Computed values

Ag2BaF2Se2Sr in P4mm, positive charge carriers (holes) / r²SCAN with spin–orbit coupling / Seebeck coefficient at 600 K (doping 1e+18 per cm³): 640 μV/K / Seebeck coefficient at 600 K (doping 1e+19 per cm³): 442 μV/K / Seebeck coefficient at 600 K (doping 1e+20 per cm³): 252 μV/K / Seebeck coefficient at 600 K (doping 1e+21 per cm³): 102 μV/K
B2BeNa2O5 in C2/c, conduction electrons / r²SCAN with spin–orbit coupling / Seebeck coefficient at 600 K (doping 1e+18 per cm³): -510 μV/K / Seebeck coefficient at 600 K (doping 1e+19 per cm³): -314 μV/K / Seebeck coefficient at 600 K (doping 1e+20 per cm³): -136 μV/K
Ge3S4Sn in Pm, positive charge carriers (holes) / r²SCAN with spin–orbit coupling (remark: The undoped crystal's own electrons and holes change the coefficient by 10 μV/K or more up to 10¹⁸ per cm³ at 900 K, and the second set's often at heavier doping and lower temperature too. Those values hang on the gap, and on giving electrons and holes the same relaxation time. r2SCAN usually makes a gap too narrow. HSE06 gives these bands a gap of 1.45 eV) / Seebeck coefficient at 600 K (doping 1e+18 per cm³): 683 μV/K / Seebeck coefficient at 600 K (doping 1e+19 per cm³): 485 μV/K / Seebeck coefficient at 600 K (doping 1e+20 per cm³): 291 μV/K / Seebeck coefficient at 600 K (doping 1e+21 per cm³): 114 μV/K
AsBiSe3 in P2_1/m, conduction electrons / HSE06 with spin–orbit coupling / Seebeck coefficient at 600 K (doping 1e+18 per cm³): -70 μV/K / Seebeck coefficient at 600 K (doping 1e+19 per cm³): -295 μV/K / Seebeck coefficient at 600 K (doping 1e+20 per cm³): -170 μV/K / Seebeck coefficient at 600 K (doping 1e+21 per cm³): -47 μV/K
Ag6SeTe2 in C2/m, conduction electrons / HSE06 with spin–orbit coupling / Seebeck coefficient at 600 K (doping 1e+18 per cm³): -83 μV/K / Seebeck coefficient at 600 K (doping 1e+19 per cm³): -115 μV/K / Seebeck coefficient at 600 K (doping 1e+20 per cm³): -48 μV/K
ScOCl in Pmmn, electrons / r²SCAN with spin–orbit coupling / Seebeck coefficient at 600 K (doping 1e+18 per cm³): -755 μV/K / Seebeck coefficient at 600 K (doping 1e+19 per cm³): -557 μV/K / Seebeck coefficient at 600 K (doping 1e+20 per cm³): -360 μV/K / Seebeck coefficient at 600 K (doping 1e+21 per cm³): -181 μV/K
Ba8Bi4O17 in P1, positive charge carriers (holes) / HSE06 with spin–orbit coupling / Seebeck coefficient at 600 K (doping 1e+18 per cm³): 540 μV/K / Seebeck coefficient at 600 K (doping 1e+19 per cm³): 341 μV/K / Seebeck coefficient at 600 K (doping 1e+20 per cm³): 145 μV/K
C2CuN7Sr6 in P2_1/c, positive charge carriers (holes) / HSE06 with spin–orbit coupling (remark: The holes are so heavy that they may hop rather than move in bands, which the calculation assumes) / Seebeck coefficient at 600 K (doping 1e+18 per cm³): 791 μV/K / Seebeck coefficient at 600 K (doping 1e+19 per cm³): 592 μV/K / Seebeck coefficient at 600 K (doping 1e+20 per cm³): 393 μV/K / Seebeck coefficient at 600 K (doping 1e+21 per cm³): 189 μV/K
BiSiTe3 in P-31m, conduction electrons / HSE06 with spin–orbit coupling / Seebeck coefficient at 600 K (doping 1e+18 per cm³): -315 μV/K / Seebeck coefficient at 600 K (doping 1e+19 per cm³): -188 μV/K / Seebeck coefficient at 600 K (doping 1e+20 per cm³): -90 μV/K
BaSbO(BO3) in Pnma, holes / r²SCAN with spin–orbit coupling / Seebeck coefficient at 600 K (doping 1e+18 per cm³): 790 μV/K / Seebeck coefficient at 600 K (doping 1e+19 per cm³): 591 μV/K / Seebeck coefficient at 600 K (doping 1e+20 per cm³): 392 μV/K / Seebeck coefficient at 600 K (doping 1e+21 per cm³): 190 μV/K
Bi2Ge3Se6 in R3m, positive charge carriers (holes) / HSE06 with spin–orbit coupling / Seebeck coefficient at 600 K (doping 1e+18 per cm³): -7 μV/K / Seebeck coefficient at 600 K (doping 1e+19 per cm³): -7 μV/K / Seebeck coefficient at 600 K (doping 1e+20 per cm³): -6 μV/K / Seebeck coefficient at 600 K (doping 1e+21 per cm³): 7 μV/K
CdMg4Te5 in P3m1, positive charge carriers (holes) / HSE06 with spin–orbit coupling / Seebeck coefficient at 600 K (doping 1e+18 per cm³): 459 μV/K / Seebeck coefficient at 600 K (doping 1e+19 per cm³): 267 μV/K / Seebeck coefficient at 600 K (doping 1e+20 per cm³): 123 μV/K / Seebeck coefficient at 600 K (doping 1e+21 per cm³): 52 μV/K
FeRuTe4 in P2/m, electrons / r²SCAN with spin–orbit coupling (remark: The undoped crystal's own electrons and holes change the coefficient by 10 μV/K or more up to 10¹⁹ per cm³ at 600 K and up to 10²⁰ at 900 K, and the second set's often at heavier doping and lower temperature too. Those values, of which some even have their sign reversed, hang on the gap, and on giving electrons and holes the same relaxation time. r2SCAN usually makes a gap too narrow) / Seebeck coefficient at 600 K (doping 1e+18 per cm³): 50 μV/K / Seebeck coefficient at 600 K (doping 1e+19 per cm³): -406 μV/K / Seebeck coefficient at 600 K (doping 1e+20 per cm³): -322 μV/K / Seebeck coefficient at 600 K (doping 1e+21 per cm³): -165 μV/K
AsF3GaH2O4Rb in C2/c, positive charge carriers (holes) / HSE06 with spin–orbit coupling (remark: The holes are so heavy that they may hop rather than move in bands, which the calculation assumes) / Seebeck coefficient at 600 K (doping 1e+18 per cm³): 838 μV/K / Seebeck coefficient at 600 K (doping 1e+19 per cm³): 640 μV/K / Seebeck coefficient at 600 K (doping 1e+20 per cm³): 442 μV/K / Seebeck coefficient at 600 K (doping 1e+21 per cm³): 243 μV/K
antifluorite Rb2Te in Fm-3m, electrons / r²SCAN with spin–orbit coupling / Seebeck coefficient at 600 K (doping 1e+18 per cm³): -436 μV/K / Seebeck coefficient at 600 K (doping 1e+19 per cm³): -243 μV/K / Seebeck coefficient at 600 K (doping 1e+20 per cm³): -87 μV/K
Ba5Hf4S13 in I4/mmm, conduction electrons / r²SCAN with spin–orbit coupling (remark: The undoped crystal's own electrons and holes change the coefficient by 10 μV/K or more up to 10¹⁸ per cm³ at 900 K, and the second set's often at heavier doping and lower temperature too. Those values hang on the gap, and on giving electrons and holes the same relaxation time. r2SCAN usually makes a gap too narrow. HSE06 gives these bands a gap of 1.37 eV) / Seebeck coefficient at 600 K (doping 1e+18 per cm³): -486 μV/K / Seebeck coefficient at 600 K (doping 1e+19 per cm³): -289 μV/K / Seebeck coefficient at 600 K (doping 1e+20 per cm³): -109 μV/K